First-principles data

Formula	Theory	Remark	Effective work function [eV]
largely disordered BaTa/HfSiO4	r2SCAN	a learned potential made the glass; this method failed its lab check	3.438